Computed values

formula  system  method  remark  result
clean α-Al2O3(0001)  C atom (in C2H3O2; bonded to 3 H and C) of reacted acetic acid (split into C2H3O2 (on Al) and H (on O)), coverage 0.73 × 10¹⁴ cm⁻²  r2SCAN ΔSCF on r2SCAN+rVV10 geometries  not checked against measurements; other products may be lower  C 1s XPS chemical shift referenced to the C atom bonded to C and 3 H in the free AcOH molecule -0.91 eV; ΔBE_initial-state(C 1s) vs. C bonded to 3 H and C in AcOH(g) -0.11 eV; C 1s BE shift due to final-state effects (ref. C bound to 3 H and C in AcOH vapour) -0.80 eV
reactant complex of the gas-phase reaction Ru(chd)(CO)2 + C6H5OH → RuH(OC6H5)(chd)(CO)2  singlet; second reactant: a molecular model of a phenolic hydroxyl; surface modeled: an oxidised carbon mask, or a resist; chd: 1,3-cyclohexadiene  ωB97M-V//ωB97X-D3(BJ)  not checked against measurements  relative enthalpy at 298 K (vs. separated reactants) -72.8 kJ/mol
Si vacancy near the HfO2/Si(001) interface  at a depth of 8.5 Å in the Si from interface 1, between its upper (001) surface and HfO2, site bound to 4 Si  DFT-HSE06  one site in one model; this method missed its lab check  Fermi-contact term A_iso for Si-29, atom of highest spin density, q = +1 -279.8 MHz
TiO2:Mg (rutile, 1 Mg_Ti + 1 V_O in 8 f.u.)  film orientation: (001), biaxial strain: 0%, space group: Cm, configuration: lowest in energy found  r2SCAN+rVV10  not checked against measurements  average distance from Mg to its bonded neighbors 1.989 Å; shortest bond distance involving magnesium 1.973 Å; effective coordination number (ECN) of magnesium 5; maximum Mg displacement from the ideal position 0.14 Å; average distance from Ti to its bonded neighbors 1.931 Å; shortest bond distance involving titanium 1.745 Å